DFT results

H diffusion along the Σ5 (001) twist grain boundary in fcc Ir / DFT-PBEsol (remark: the same calculation in r2SCAN missed its lab check) / activation energy including any defect formation (along [310]) 0.42 eV / activation energy including any defect formation (along [-130]) 0.41 eV / activation energy in the easiest direction minus the bulk's -0.02 eV / activation energy in the easiest direction minus the bulk's, plus the segregation energy -0.65 eV
Cl diffusion along the Σ3(112)[11̄0] symmetric tilt GB in fcc Cu / RPBE (remark: the same calculation in r2SCAN missed its lab check) / activation energy including any defect formation (along [11-1]) 1.15 eV